{"formula": "Zr3CN", "sg": "R3c", "xc": "LDA", "remark": "doubtful: it includes the strain energy of another functional's geometry", "heat of formation [eV atom⁻¹]": -1.23}
{"formula": "TaWSe4", "case": "two-dimensional crystal", "xc": "r2SCAN", "remark": "doubtful: it includes the strain energy of another functional's geometry", "heat of formation [eV atom⁻¹]": -0.74}
{"formula": "HfSi2CGe2", "sg": "P3m1", "xc": "PBEsol", "remark": "doubtful: the cells may differ in a second way, such as a distortion that only some of them made, so their differences needn't come from the stated change", "heat of formation [eV atom⁻¹]": 0.15}
{"formula": "HfPtSSe3", "sg": "P3m1", "xc": "PBE+D3(BJ)", "heat of formation [eV atom⁻¹]": -0.93}